First-principles data

Formula; Symmetry; Theory; Result
Mn₄Nb₂O₉; P-3c1; r2SCAN+U shifted to the HSE06 gap; "ordinary index n_o at 589 nm (E ⊥ c) 2.29; refractive index n_c at 589 nm 2.18"
Li₂(O₂)Br₂; C2/m; r2SCAN+rVV10 shifted to the HSE06 gap; "principal refractive index at 589 nm (axis inclined 26° to c) 1.65; refractive index n along [010] at λ = 589 nm 1.70; principal refractive index at 589 nm (39° from a) 1.76"
K₄CuSi₂O₇; P-1; r2SCAN shifted to the HSE06 gap; "principal refractive index at 589 nm (axis inclined 35° to c) 1.53; principal refractive index at 589 nm (24° from a) 1.55; refractive index at 589 nm in a direction 47° from the b axis 1.63"
C₁₉H₁₆O₂; P-1; r2SCAN+rVV10 shifted to the HSE06 gap; "principal refractive index at 589 nm (10° from a) 1.69; principal refractive index at 589 nm (axis inclined 46° to c) 1.88; refractive index at 589 nm in a direction 33° from the b axis 1.98"